First-principles data

La2Zn2O5 (Pnma) by r2SCAN => density 6.49 g/cm³, energy above competing phases 52 meV/atom, cohesive energy 5.50 eV/atom
orthorhombic TbPt2CuGa2 (No. 65) by r2SCAN => formation energy -0.81 eV/atom
orthorhombic Nd3GaO6 (110) (No. 36) by the study of adsorption in HSE06+D4 (starting from r2SCAN's structures) (remark: at this coverage) => adsorption energy of H by HSE06+D4 0.69 eV
PbIn2S4 (Pnma), (100) surface by r2SCAN => ionization potential 6.39 eV
cubic MgCd3Te4 (No. 215), boron interstitial (B_i) by r2SCAN+rVV10 (remark: with the framework broken) => binding energy of one added B atom -4.39 eV
tetragonal Li2SrSnSe4 (No. 121) by HSE06 => calculated band gap 2.62 eV
cubic HgCd3Se4 (No. 215), neutral selenium vacancy (V_Se) by r2SCAN+rVV10 => change of the net moment by a vacancy 0.00 μB
tetragonal TaSe4 (No. 124) by PBEsol => formation energy -0.55 eV/atom
ZnTeO4 (P21/c), neutral O vacancy, O-rich by r2SCAN => formation energy 1.42 eV
Ba4Lu6O13 (Iba2), neutral O vacancy, O-rich by r2SCAN => formation energy 6.17 eV
Pb4SBr6 (Cm) by r2SCAN+rVV10 => formation energy -0.96 eV/atom
CuCd2GaTe4 (I-4), neutral Cu vacancy by r2SCAN => change of the net moment by a vacancy 0.00 μB